Calculated properties

Within PBE, orthorhombic Ge8SiC [Imm2] is found to have a lattice constant a of 3.884 Å, a lattice constant b of 3.888 Å, a lattice constant c of 27.66 Å, a density of 4.938 g/cm³ and a mean distance to the nearest neighbour of 2.360 Å.